Calculated properties

According to r2SCAN+rVV10, C48H26S2 (No. 5) has an average partial charge on carbon by Bader partitioning of -0.05 e, an average partial charge on hydrogen by Bader partitioning of 0.06 e and an average partial charge on sulfur by Bader partitioning of 0.29 e.